{"compound": "BaRu4Sn6", "space_group": "I-42m, tetragonal", "method": "DFT-r2SCAN", "R at λ = 450 nm [%]": 52, "R at λ = 550 nm [%]": 47, "R at λ = 633 nm [%]": 46, "R at λ = 650 nm [%]": 45}
{"compound": "O6PtSbSr", "space_group": "P312, trigonal", "method": "DFT-r2SCAN", "R at λ = 450 nm [%]": 12, "R at λ = 550 nm [%]": 10, "R at λ = 633 nm [%]": 10, "R at λ = 650 nm [%]": 11}
{"compound": "Al3Hf2Si2", "space_group": "C2/m, monoclinic", "method": "DFT-r2SCAN", "R at λ = 450 nm [%]": 54, "R at λ = 550 nm [%]": 52, "R at λ = 633 nm [%]": 55, "R at λ = 650 nm [%]": 55}
{"compound": "CMn2Zn", "space_group": "R3m, rhombohedral", "method": "DFT-r2SCAN", "R at λ = 450 nm [%]": 44, "R at λ = 550 nm [%]": 48, "R at λ = 633 nm [%]": 51, "R at λ = 650 nm [%]": 52}
{"compound": "CaLaY2In4", "space_group": "R-3m", "method": "DFT-r2SCAN", "R at λ = 450 nm [%]": 62, "R at λ = 550 nm [%]": 62, "R at λ = 633 nm [%]": 60, "R at λ = 650 nm [%]": 60}
{"compound": "AuCaIn", "space_group": "P-62m, hexagonal", "method": "DFT-r2SCAN", "R at λ = 450 nm [%]": 51, "R at λ = 550 nm [%]": 62, "R at λ = 633 nm [%]": 67, "R at λ = 650 nm [%]": 67}
{"compound": "Ba2BiGaPd6", "space_group": "C2/m, monoclinic", "method": "DFT-r2SCAN", "R at λ = 450 nm [%]": 54, "R at λ = 550 nm [%]": 53, "R at λ = 633 nm [%]": 51, "R at λ = 650 nm [%]": 50}
{"compound": "Mg5NbRh6", "space_group": "Cmmm, orthorhombic", "method": "DFT-r2SCAN", "R at λ = 450 nm [%]": 54, "R at λ = 550 nm [%]": 55, "R at λ = 633 nm [%]": 55, "R at λ = 650 nm [%]": 55}
{"compound": "CaGa6Mg2", "space_group": "Immm, orthorhombic", "method": "DFT-r2SCAN", "R at λ = 450 nm [%]": 63, "R at λ = 550 nm [%]": 62, "R at λ = 633 nm [%]": 60, "R at λ = 650 nm [%]": 60}
{"compound": "AgCu7", "space_group": "Pmmm, orthorhombic", "method": "DFT-r2SCAN", "R at λ = 450 nm [%]": 57, "R at λ = 550 nm [%]": 66, "R at λ = 633 nm [%]": 73, "R at λ = 650 nm [%]": 75}
{"compound": "BaMg2Pb2", "space_group": "P4/nmm, tetragonal", "method": "DFT-r2SCAN", "R at λ = 450 nm [%]": 58, "R at λ = 550 nm [%]": 52, "R at λ = 633 nm [%]": 45, "R at λ = 650 nm [%]": 44}
{"compound": "Ca3Ag2Sn3", "space_group": "Cmcm", "method": "DFT-r2SCAN", "R at λ = 450 nm [%]": 52, "R at λ = 550 nm [%]": 54, "R at λ = 633 nm [%]": 50, "R at λ = 650 nm [%]": 50}
{"compound": "CrIr8", "space_group": "I4/mmm, tetragonal", "method": "DFT-r2SCAN", "R at λ = 450 nm [%]": 72, "R at λ = 550 nm [%]": 72, "R at λ = 633 nm [%]": 71, "R at λ = 650 nm [%]": 70}
{"compound": "Rh2Y2Zn", "space_group": "C2/c, monoclinic", "method": "DFT-r2SCAN", "R at λ = 450 nm [%]": 51, "R at λ = 550 nm [%]": 50, "R at λ = 633 nm [%]": 51, "R at λ = 650 nm [%]": 51}
{"compound": "In5IrSr", "space_group": "P4/mmm, tetragonal", "method": "DFT-r2SCAN", "R at λ = 450 nm [%]": 61, "R at λ = 550 nm [%]": 63, "R at λ = 633 nm [%]": 62, "R at λ = 650 nm [%]": 63}
{"compound": "Fe5Pd", "space_group": "Cmmm", "method": "DFT-r2SCAN", "R at λ = 450 nm [%]": 51, "R at λ = 550 nm [%]": 54, "R at λ = 633 nm [%]": 57, "R at λ = 650 nm [%]": 59}
{"compound": "CuGa2Sc3", "space_group": "P4/mmm, tetragonal", "method": "DFT-r2SCAN", "R at λ = 450 nm [%]": 53, "R at λ = 550 nm [%]": 54, "R at λ = 633 nm [%]": 55, "R at λ = 650 nm [%]": 55}
{"compound": "As2Ba2Bi", "space_group": "Cmmm, orthorhombic", "method": "r²SCAN+rVV10", "R at λ = 450 nm [%]": 42, "R at λ = 550 nm [%]": 35, "R at λ = 633 nm [%]": 40, "R at λ = 650 nm [%]": 39}
{"compound": "NbNi2Rh", "space_group": "Pmmn, orthorhombic", "method": "DFT-r2SCAN", "R at λ = 450 nm [%]": 62, "R at λ = 550 nm [%]": 60, "R at λ = 633 nm [%]": 60, "R at λ = 650 nm [%]": 60}
{"compound": "Pb3SeZr5", "space_group": "P63/mcm, hexagonal", "method": "DFT-r2SCAN", "R at λ = 450 nm [%]": 46, "R at λ = 550 nm [%]": 44, "R at λ = 633 nm [%]": 48, "R at λ = 650 nm [%]": 48}
{"compound": "TaPd4Cu3", "space_group": "I4/mmm", "method": "DFT-r2SCAN", "R at λ = 450 nm [%]": 65, "R at λ = 550 nm [%]": 62, "R at λ = 633 nm [%]": 61, "R at λ = 650 nm [%]": 61}
{"compound": "PdRhY2", "space_group": "Pmc21, orthorhombic", "method": "DFT-r2SCAN", "R at λ = 450 nm [%]": 50, "R at λ = 550 nm [%]": 50, "R at λ = 633 nm [%]": 52, "R at λ = 650 nm [%]": 53}
{"compound": "BaGa3Ni5", "space_group": "Cmcm, orthorhombic", "method": "DFT-r2SCAN", "R at λ = 450 nm [%]": 51, "R at λ = 550 nm [%]": 58, "R at λ = 633 nm [%]": 62, "R at λ = 650 nm [%]": 62}
{"compound": "IrPtZr6", "space_group": "I4/mmm, tetragonal", "method": "DFT-r2SCAN", "R at λ = 450 nm [%]": 55, "R at λ = 550 nm [%]": 62, "R at λ = 633 nm [%]": 67, "R at λ = 650 nm [%]": 67}
{"compound": "BCaCo2P", "space_group": "I4mm, tetragonal", "method": "DFT-r2SCAN", "R at λ = 450 nm [%]": 38, "R at λ = 550 nm [%]": 55, "R at λ = 633 nm [%]": 51, "R at λ = 650 nm [%]": 52}
{"compound": "Ba8IrPt3", "space_group": "R-3m, rhombohedral", "method": "r²SCAN+rVV10", "R at λ = 450 nm [%]": 25, "R at λ = 550 nm [%]": 36, "R at λ = 633 nm [%]": 31, "R at λ = 650 nm [%]": 32}
{"compound": "Y2AsSe", "space_group": "I41/amd", "method": "DFT-r2SCAN", "R at λ = 450 nm [%]": 25, "R at λ = 550 nm [%]": 20, "R at λ = 633 nm [%]": 8, "R at λ = 650 nm [%]": 6}
{"compound": "AgTiZn4", "space_group": "P4/mmm, tetragonal", "method": "DFT-r2SCAN", "R at λ = 450 nm [%]": 59, "R at λ = 550 nm [%]": 55, "R at λ = 633 nm [%]": 56, "R at λ = 650 nm [%]": 56}
{"compound": "Sr3LaMg4", "space_group": "P4/mmm", "method": "DFT-r2SCAN", "R at λ = 450 nm [%]": 54, "R at λ = 550 nm [%]": 56, "R at λ = 633 nm [%]": 54, "R at λ = 650 nm [%]": 55}
{"compound": "BaCaLa2Ir", "space_group": "P4/mmm", "method": "DFT-r2SCAN", "R at λ = 450 nm [%]": 49, "R at λ = 550 nm [%]": 54, "R at λ = 633 nm [%]": 53, "R at λ = 650 nm [%]": 54}
{"compound": "Ge7Ni2Y3", "space_group": "Cmmm, orthorhombic", "method": "DFT-r2SCAN", "R at λ = 450 nm [%]": 55, "R at λ = 550 nm [%]": 59, "R at λ = 633 nm [%]": 64, "R at λ = 650 nm [%]": 64}
{"compound": "Sr2Au5Zn5", "space_group": "Pmmm", "method": "DFT-r2SCAN", "R at λ = 450 nm [%]": 65, "R at λ = 550 nm [%]": 72, "R at λ = 633 nm [%]": 74, "R at λ = 650 nm [%]": 75}